Calculated properties

bare Ir(111), F atom (bonded to Ir of the surface; one of 2 alike) of the adsorbed product of the step WF5* → WF4* + F* (earlier: WF6 dissociates at its bond to F), coverage 0.98 per nm²
functional: PBEsol ΔSCF on r2SCAN+rVV10 geometries
remark: its lab check passed, but had no case like this; the product may have lower forms
F 1s binding energy (referenced to the Fermi level, calibrated to one measured line): 681.91 eV